When a free-standing Hf0.5Zr0.5O2 slab (parent phase: polar orthorhombic Pca21, orientation: (001), cation layers: 6) (polar axis c, Hf and Zr in alternate planes, with 1 × (O replaced by N on the positive face and H⁺ added on the negative face) per 26 Å² cell) is calculated with PBEsol on r²SCAN+rVV10 geometries (remark: not checked against measurements; rough, as the bare film leaves this phase), the energy of reaction of NH3 with the clean slab to give surface charges and H2O, per charge pair (negative if downhill) is 2.640 eV. We ran LDA on r²SCAN+rVV10 geometries on a free-standing (011) film of 8 cation layers cut from polar orthorhombic (Pca21) ZrO2 (polar axis c, 1×2 cell, with 1 × (F⁻ added on the positive face and O replaced by F on the negative face) per 76 Å² cell) (remark: not checked against measurements; includes the effect of the field from its faces' net charge; the bare film is only metastable; it may have no barrier to the lower form; only metastable) and found that its energy of reaction of HF with the clean slab to give surface charges and H2O, per charge pair (negative if downhill) is -4.275 eV. We ran one-shot HSE06 on r²SCAN+rVV10 orbitals and geometries on a freestanding (001)-oriented film of θ-phase Al2O3 (C2/m, 6 cation layers thick) (indexed on a 11.8 × 2.9 × 5.6 Å cell, 2×1 cell, with 1 × (3 O replaced by 2 N) on each face per 34 Å² cell) (remark: not checked against measurements) and found that its ΔE per 3 O → 2 N substitution (vs. bare film, NH3 in, H2O out, negative if favorable) is 5.105 eV and its ionisation energy minus that of the adsorbate-free film (taken from the bulk valence band edge, mean of both sides) is -2.28 eV. We ran r²SCAN on r²SCAN+rVV10 geometries on a vacuum-separated HfO2 (101) slab containing 5 cation planes and constructed from the tetragonal structure (space group P42/nmc) (indexed on a 3.6 × 3.6 × 5.2 Å cell, with 1 × (O replaced by 2 Cl) on each face per 45 Å² cell) (remark: not checked against measurements; the bare film is only metastable) and found that its ΔE_rxn per O exchanged for 2 Cl (clean-slab reference, HCl consumed, H2O formed, negative if favored) is -2.089 eV.